MACE-MPA-0 (machine-learned potential) run on MgSnCSe [R3m], -2.4% uniaxial strain along [11-20] finished: atomic volume = 22 Å³/atom
r²SCAN run on ordered Ta₀.₃₇₅Nb₀.₆₂₅N [P3m1, No. 156] finished: a = 2.948 angstrom, c = 23.05 angstrom, mass density = 10.71 g/cm3, mean NN distance = 2.227 angstrom, shortest center-to-vertex distance in the Nb coordination polyhedron = 2.227 angstrom, maximum first-shell bond length around niobium = 2.239 angstrom